Computed values

K2NpTe3 [C2/m] by r2SCAN+rVV10 -> VB1–VB2 splitting in the spin channel of the VBM 0.00 eV
MnPd3O6 [Cmmm] by r2SCAN+U -> VB1–VB2 splitting in the spin channel of the VBM 0.12 eV
NaNpP2O7 [C2] by r2SCAN -> VB1–VB2 splitting in the spin channel of the VBM 0.01 eV
CsGdMgSe3 [Cmcm] by r2SCAN+rVV10 -> VB1–VB2 splitting in the spin channel of the VBM 0.00 eV
TlVCl4 [I4_1/amd] by r2SCAN+U+rVV10 -> VB1–VB2 splitting in the spin channel of the VBM 0.14 eV
AgPdAs2O7 [C2] by r2SCAN -> VB1–VB2 splitting in the spin channel of the VBM 0.14 eV
DyFeTeO6 [P-31c] by r2SCAN+U -> VB1–VB2 splitting in the spin channel of the VBM 0.00 eV
CoZrSbO6 [P42nm] by r2SCAN+U -> VB1–VB2 splitting in the spin channel of the VBM 0.28 eV
RuSbO4 [P2_1/c] by r2SCAN -> VB1–VB2 splitting in the spin channel of the VBM 0.00 eV
Rb2PrPuO6 [Fm-3m] by r2SCAN -> VB1–VB2 splitting in the spin channel of the VBM 0.00 eV
Na4OsN3 [Cc] by r2SCAN -> VB1–VB2 splitting in the spin channel of the VBM 1.85 eV
Ca5FeO6 [C2/m] by r2SCAN+U -> VB1–VB2 splitting in the spin channel of the VBM 0.74 eV
AlVW2O8 [P2/c] by r2SCAN+U -> VB1–VB2 splitting in the spin channel of the VBM 0.04 eV
K3Na3CoF8 [R-3m] by r2SCAN+U -> VB1–VB2 splitting in the spin channel of the VBM 0.00 eV, depth of the opposite-spin valence-band top below the VBM 0.81 eV
Rb3Pb2CoF9 [P-3m1] by r2SCAN+U -> VB1–VB2 splitting in the spin channel of the VBM 0.00 eV
K2CdFeCl6 [P-1] by r2SCAN+U+rVV10 -> VB1–VB2 splitting in the spin channel of the VBM 0.57 eV
AgTeO4 [P-1] by r2SCAN -> VB1–VB2 splitting in the spin channel of the VBM 0.44 eV
Rb3Hg2F9 [P-3m1] by r2SCAN -> VB1–VB2 splitting in the spin channel of the VBM 0.00 eV
NpSnCl5 [P2_1/m] by r2SCAN+rVV10 -> VB1–VB2 splitting in the spin channel of the VBM 0.10 eV
CoSn2O5 [Cmcm] by r2SCAN+U -> VB1–VB2 splitting in the spin channel of the VBM 0.00 eV
TlMnPuCl6 [P-31c] by r2SCAN+U+rVV10 -> VB1–VB2 splitting in the spin channel of the VBM 0.00 eV, depth of the opposite-spin valence-band top below the VBM 1.10 eV
SrGeRuO5 [C2/c] by r2SCAN -> VB1–VB2 splitting in the spin channel of the VBM 0.00 eV
Mn3O4 [Pbcm] by r2SCAN+U -> VB1–VB2 splitting in the spin channel of the VBM 0.00 eV
CrF3·9H2O [R3] by r2SCAN+U+rVV10 -> VB1–VB2 splitting in the spin channel of the VBM 0.00 eV, depth of the opposite-spin valence-band top below the VBM 1.32 eV